DFT results

AcCsSSe(11-20) slab in No. 160, 6.7 Å thick layer | sX-LDA (remark: doubtful: it includes the strain energy of another functional's geometry) | E_surf 0.66 J m⁻²
RhAgCs2F6(110) slab in No. 225, 6.2 Å thick layer | PBEsol | E_surf 0.37 J m⁻²
RhTeS2(11-20) slab in No. 166, 10.6 Å thick layer | PBEsol | E_surf 0.78 J m⁻²
Ni2Nb2GeSi(010) slab in No. 26, 14.2 Å thick layer | PET-OMat-S (machine-learned potential) | E_surf 2.12 J m⁻²
Al4NiSc(110) slab in No. 11, 11.4 Å thick layer | AM05 (remark: doubtful: it includes the strain energy of another functional's geometry) | E_surf 1.85 J m⁻²
Zn3Mg2S4Te(11-20) slab in No. 160, 5.9 Å thick layer | PBEsol | E_surf 0.39 J m⁻²
InRh3(100) slab in No. 139, 7.9 Å thick layer | HSE06 (remark: doubtful: it includes the strain energy of another functional's geometry) | E_surf 2.02 J m⁻²
Ga2Pd2LaBa(11-20) slab in No. 164, 4.5 Å thick layer | HSE06 (remark: doubtful: it includes the strain energy of another functional's geometry) | E_surf 0.79 J m⁻²
AlPd4Sc5(110) slab in No. 123, 9.3 Å thick layer | HSE06 (remark: doubtful: it includes the strain energy of another functional's geometry) | E_surf 1.27 J m⁻²
MoW2Nb2Ta(010) slab in No. 38, 9.0 Å thick layer | PBEsol | E_surf 2.97 J m⁻²
Ni2TiHf(11-20) slab in No. 166, 8.3 Å thick layer | PET-OMat-S (machine-learned potential) | E_surf 1.77 J m⁻²
NbMo2Pt in Ama2, (110) surface, 10.2 Å film | r2SCAN+SOC (remark: doubtful: it includes the strain energy of another functional's geometry) | E_surf 2.71 J m⁻²
BaLaFeO4 in I4mm, (100) surface, 5.6 Å film | PBEsol (remark: doubtful) | E_surf 1.03 J m⁻²
Pb4MgS4Se(100) slab in No. 12, 11.8 Å thick layer | MACE-MPA-0 (machine-learned potential) | E_surf 0.25 J m⁻²
Bi2HgSn2(100) slab in No. 127, 12.9 Å thick layer | HISS+SOC (remark: doubtful: it includes the strain energy of another functional's geometry) | E_surf 0.27 J m⁻²
Fe2Co2Ni in R3m, (11-20) surface, 6.2 Å film | AM05 (remark: doubtful: it includes the strain energy of another functional's geometry) | E_surf 3.12 J m⁻²
Cu2ScSi(001) slab in No. 63, 9.5 Å thick layer | HSE06 (remark: doubtful: it includes the strain energy of another functional's geometry) | E_surf 1.58 J m⁻²
Ir4Al in I4/m, (110) surface, 8.5 Å film | LDA (remark: doubtful: it includes the strain energy of another functional's geometry) | E_surf 3.47 J m⁻²
Sn2Ni3(10-11) slab in No. 166, 13.2 Å thick layer | LDA (remark: doubtful: it includes the strain energy of another functional's geometry) | E_surf 1.40 J m⁻²
Sn4Ti7(10-11) slab in No. 166, 4.8 Å thick layer | PET-OMAD-S (machine-learned potential) | E_surf 1.58 J m⁻²
Zn5S2SeTe2(100) slab in No. 119, 4.0 Å thick layer | r2SCAN+rVV10 | E_surf 0.43 J m⁻²
MgRu2Sn2 in P4/mbm, (100) surface, 11.2 Å film | TM (remark: doubtful: it includes the strain energy of another functional's geometry) | E_surf 2.06 J m⁻²
Fr2NaAsBr6 in Fm-3m, (110) surface, 7.8 Å film | HSE06 | E_surf 0.09 J m⁻²
Pt2RhB(100) slab in No. 59, 4.2 Å thick layer | r2SCAN+SOC (remark: doubtful: it includes the strain energy of another functional's geometry) | E_surf 2.29 J m⁻²
Co2Ir3Ru2(100) slab in No. 12, 8.7 Å thick layer | PET-OMat-S (machine-learned potential) | E_surf 2.43 J m⁻²
CuAuTiHf(110) slab in No. 99, 4.6 Å thick layer | r2SCAN+SOC (remark: doubtful: it includes the strain energy of another functional's geometry) | E_surf 1.77 J m⁻²
Ag7Cu3 in P4/mmm, (110) surface, 6.0 Å film | PBEsol | E_surf 1.24 J m⁻²
SnGa2Ca(001) slab in No. 62, 11.3 Å thick layer | r²SCAN | E_surf 0.55 J m⁻²
SnAgPd2(110) slab in No. 225, 6.8 Å thick layer | PBEsol | E_surf 1.15 J m⁻²
Sn2Ni3Sb(110) slab in No. 63, 5.9 Å thick layer | BEEF-vdW (remark: doubtful: it includes the strain energy of another functional's geometry) | E_surf 1.12 J m⁻²
Al3NiCo2(110) slab in No. 123, 8.0 Å thick layer | HSE06 (remark: doubtful: it includes the strain energy of another functional's geometry) | E_surf 2.11 J m⁻²
Co6Ga5Al in Cmmm, (010) surface, 18.1 Å film | HSE06 (remark: doubtful: it includes the strain energy of another functional's geometry) | E_surf 1.71 J m⁻²